Computed values

HSE06 predicts that an O vacancy (charge +1; the missing O was bonded to 2 In, 1 Ga and 1 Zn; nearest metals In at 2.0 Å, Zn at 2.2 Å, Ga at 2.3 Å, In at 2.8 Å and Zn at 3.2 Å) in amorphous-phase InGaZnO₄ (remark: not checked against measurements; a learned potential made the glass; it may ionize in a larger cell) has an energy above the average of the two neighbouring charge states (positive values indicate a form that is never stable) of 0.63 eV.